First-principles data

Crystal & Case & Functional & Remark & Result \\
\hline
W(110) with a (2×1) overlayer of 0.5 ML O in threefold hollow sites & reaction MoO2Cl2 → MoO2Cl* + Cl* at a full inhibitor layer of aniline (bound by aniline → C6H6N* + ½ H2; 3.5 per nm²), less one molecule per cell,, cell footprint 1.70 nm² & r²SCAN+rVV10 & not checked against measurements & reaction energy to the adsorbed products, relative to the separated reactants -2.34 eV \\
amorphous SiO2 surface bearing 4.1 OH groups per nm² & reaction O-H* + Ru(EtCp)2 → O-Ru(EtCp)* + EtCpH (Ru(EtCp)2 = bis(ethylcyclopentadienyl)ruthenium) at a full inhibitor layer of (tert-butyl)(dimethylamino)dimethylsilane (bound by SiMe2(tBu)(NMe2) + H* → SiC6H15* + C2H7N; 2.1 per nm²), less one molecule per cell,, at a gas pressure of 10 Pa, in a 1.45 nm² simulation cell & transition-state theory on r²SCAN+rVV10 & not checked against measurements; a higher saddle may lie on the way; an unconfirmed saddle; one patch of a glass that a learned potential made; the slab has a lower form; with estimated vibrations & Arrhenius Ea of the reaction from the adsorbed state at 250 °C 2.44 eV; log10(ν / s⁻¹) of the reaction out of the adsorbed state at 250 °C 11.1; decadic logarithm of the rate coefficient in s⁻¹ for reaction out of the adsorbed state at 250 °C -12.5; log10(k_rev/s⁻¹) at 250 °C 8.3; log10 of the reaction probability at 250 °C -23.1 \\
amorphous HfO2 with 6.7 OH per nm² & reaction CoCp(CO)2 → Co(CO)2* + C5H5* (CoCp(CO)2 = dicarbonyl(cyclopentadienyl)cobalt), 1.19 nm² cell, gas at 10 Pa & transition-state theory on HSE06-D3(BJ)//r²SCAN+rVV10 & r2SCAN+rVV10 missed its lab check on sticking probabilities; a lower path may exist; one patch of a glass that a learned potential made; the product can fall back, so it assumes a further step that takes 1 s; the saddle may be that of another motion; with estimated vibrations & log₁₀ of the net reaction rate per surface site (s⁻¹) at 150 °C, side reactions ignored -16.7; log₁₀ of the net reaction rate per surface site (s⁻¹) at 250 °C, side reactions ignored -16.1; log₁₀ of the net reaction rate per surface site (s⁻¹) at 350 °C, side reactions ignored -15.7; log₁₀ of the net reaction rate per surface site (s⁻¹) at 450 °C, side reactions ignored -15.4 \\
TiN (100), bare & reaction [C5H7N2]* + Ru(tmm)(CO)3 → [C5H7N2]Ru(tmm)(CO)2* + CO (Ru(tmm)(CO)3 = tricarbonyl(trimethylenemethane)ruthenium) at a full inhibitor layer of 1,3-dimethylimidazol-2-ylidene (bound by IMe → C5H7N2* + ½ H2; 3.4 per nm²), at a gas pressure of 10 Pa, in a 1.78 nm² simulation cell & transition-state theory on optB88-vdW//r²SCAN+rVV10 & not checked against measurements; from a constrained structure, not a true saddle; its electronic state is in doubt; with estimated vibrations & decadic logarithm of the rate coefficient in s⁻¹ for reaction out of the adsorbed state at 250 °C -27.6 \\
clean Cu(111) surface & reaction Ru(acac)2(CO)2 → Ru(acac)(CO)2* + acac* (Ru(acac)2(CO)2 = bis(acetylacetonato)dicarbonylruthenium), cell footprint 1.48 nm² & r²SCAN+rVV10 & this method missed its lab check on barriers; a higher saddle may lie on the way & transition-state energy relative to the separated reactants -1.72 eV \\
clean Ru(0001) surface & reaction Ru(tmm)(CO)3 → Ru(tmm)(CO)2* + CO* (Ru(tmm)(CO)3 = tricarbonyl(trimethylenemethane)ruthenium) at a full inhibitor layer of butylamine (bound by BuNH2 → C4H10N* + ½ H2; 2.5 per nm²), cell footprint 1.57 nm² & r²SCAN+rVV10 & not checked against measurements; the inhibitors move aside, over an unknown barrier & reaction energy to the adsorbed products, relative to the separated reactants -3.54 eV \\